Computed values

At the PBEsol level, a neutral Al self-interstitial (Alᵢ) in Al₂MgSe₄ [I4̄] (35-atom cell, chemical potentials of the pure elements) shows a formation energy of 2.89 eV.
According to HSE06, Mo₄W₃Ta [P2/m] has a calculated band gap of 0.00 eV.
At the r2SCAN+D3(BJ) level, a 2D sheet of Sn₂TaSe₆ [C2/m] (thickness 1 layer) shows a work function of 5.33 eV.
At the TM level, the (001) surface of KAu3Sn3 [Pmmn] (9.3 Å film) (remark: doubtful: it includes the strain energy of another functional's geometry) shows a surface energy of 0.68 J/m2.
At the HSE12s level, vacancy-ordered double perovskite potassium hexachlorotitanate shows a calculated widest gap near the Fermi level of 3.624 eV and a calculated gap between filled and empty levels of 3.624 eV.
At the PBEsol level, a neutral In vacancy in MgInGaO4 [Imma] (28-atom cell) shows a calculated widest gap near the Fermi level of 1.974 eV and a calculated gap between filled and empty levels of 0.000 eV.
At the r2SCAN+D3(BJ) level, ScSbSe2Te [P1] shows a lattice constant a of 3.967 Å, a lattice constant b of 7.187 Å and a lattice constant c of 10.16 Å.
At the r2SCAN level, Ga₃RhY₃Si₂ [P6̄2m] shows a formation energy of -0.87 eV/atom.
At the r2SCAN+D3(BJ) level, Sn substituting for Ge in KGeH3 [Pm] (1 in 6) (remark: doubtful: it includes the strain energy of another functional's geometry) shows a substitution energy of 0.39 eV.
According to HSE06, Ba₂CdAsBi [Cmc2₁] has a lattice constant a of 4.782 Å, a lattice constant b of 17.75 Å, a lattice constant c of 8.553 Å, a density of 6.137 g/cm³, a mean distance to the nearest neighbour of 3.037 Å and a shortest distance between two atoms of 2.801 Å.
According to HSE06, the (010) surface of Ca3Ni2Ga3 [C2/m] (6.1 Å film) has a density of states within about 0.2 eV of the Fermi level of 0.393 states/eV per atom.
At the MACE-MPA-0 (machine-learned potential) level, GaAu₆Mg₅ [Immm] (remark: without LO-TO splitting) shows a highest zone-center phonon of 252 cm-1.
At the PBEsol level, an Y atom occupying a Ca lattice site (Y_Ca) in melilite-type CoCa₂Si₂O₇ (1/8 substitution) shows a substitution energy of -0.17 eV.
At the HSE06 level, a ZnCd₄Se₂Te₃(010) slab [Imm2] (6.6 Å thick) shows an electron affinity of 3.69 eV.
According to LDA, a BiInRh(110) slab [F4̄3m] (16.0 Å thick) has a work function of 4.37 eV.
At the r2SCAN level, La3PdPtGe4 [Cm] shows a density of states within about 0.4 eV of the Fermi level of 0.489 states/eV per atom and an energy of mixing from La3Pt2Ge4 and La3Pd2Ge4 in the C2/m structure of 0.794 meV/atom.
According to HISS, an Ag₂ThBa₂Se₅(010) slab [C2/m] (4.3 Å thick) has a calculated band gap of 3.06 eV.
At the N12 level, a Cd atom occupying a Ca lattice site (Cd_Ca) in InPt₂Ca [P6₃/mmc] (1/8 substitution) shows a density of states within about 0.4 eV of the Fermi level of 0.408 states/eV per atom.
At the r2SCAN level, a MgGeSb₂(112̄0) slab [P3m1] (8.9 Å thick) shows an electron affinity of 4.75 eV.
According to LDA, a Cd atom occupying a Cu lattice site (Cd_Cu) (site 2 of 5) in Cu₅Ag₄Co₃ [P3m1] (x_Cd = 20%) (remark: doubtful) has a net spin moment of the cell of 4.852 μB.
At the rMS-RPBEl level, a W atom occupying a Ta lattice site (W_Ta) (14-fold site) in Ta₂Se [P4/nmm] (1/16 substitution) shows a density of states within about 0.4 eV of the Fermi level of 0.592 states/eV per atom.
According to r2SCAN, an AlPdMg₄(100) slab [I422] (16.8 Å thick) has a density of states within about 0.2 eV of the Fermi level of 0.423 states/eV per atom.
At the LDA level, a P atom occupying a S lattice site (P_S) (site 3 of 3) in W₂TaS₅Se [Cm] (x_P = 20%) shows a density of states within about 0.4 eV of the Fermi level of 0.528 states/eV per atom.
At the PBEsol level, Zn₃CdS₃Se [Cm] shows a volume of 21.3 Å³/atom.